{"compound": "Sc4ZrRu5", "space_group": "P4/mmm", "method": "DFT (PBEsol)", "N(E) within ~0.2 eV of E_F [states/eV per atom]": 0.781, "G_VRH [GPa]": 66.89, "isotropic Young's modulus in the Voigt–Reuss–Hill (VRH) scheme [GPa]": 176.7, "elastic stiffness c11 [GPa]": 289.2, "elastic stiffness c12 [GPa]": 105.0, "elastic stiffness c13 [GPa]": 100.6}
{"compound": "F1 S1 Sm1", "space_group": "P4/nmm", "method": "rMS-RPBEl", "N(E) within ~0.2 eV of E_F [states/eV per atom]": 1.950, "spin polarization around the Fermi energy [%]": 99.68, "highest spin moment of any atom [μ_B]": 5.104}